Computed values

HSE06 run on RbCdCl2Br [P4/mmm] finished: lattice constant a = 5.244 Å, lattice constant c = 5.545 Å, density = 3.797 g/cm³, mean distance to the nearest neighbour = 2.869 Å, shortest distance from Cd to its first shell of neighbours = 2.622 Å, longest distance from Cd to its first shell of neighbours = 2.773 Å